Calculated properties

crystal	case	method	remark	log10 of the uptake rate on oxidised Ru over that on SiO2 (150 °C)	log10 of the uptake rate on oxidised Ru over that on SiO2 (250 °C)	log10 of the uptake rate on oxidised Ru over that on SiO2 (350 °C)
disordered RuO2 layer on Ru(0001), with 3.8 OH per nm² (a model of ruthenium's native oxide) versus amorphous SiO2 with 4.1 OH per nm²	initial uptake of bis(cyclopentadienyl)ruthenium with no inhibitor, precursor at 10 Pa	transition-state theory on rev-vdW-DF2//r²SCAN+rVV10 (no better than guessing on published processes)	this method missed its lab check on sticking probabilities; first steps on ideal surfaces, not a film's selectivity; one patch of a glass that a learned potential made; the slab has a lower form; this approach missed its lab check on selectivity	7.2	5.0	3.6